Simulation summary

| Compound | Method | Transition-state O–H bond length for the bond being broken [Å] | Imaginary frequency of the transition state (magnitude, rigid slab) [cm⁻¹] | q_ads(TS), net Bader charge [e] | ZPE(TS) − ZPE(reactant state) [eV] |
|---|---|---|---|---|---|
| elementary step H2O* + * → OH* + H* on Mo(111) | rev-vdW-DF2 | 1.32 | 1384 | -0.47 | -0.18 |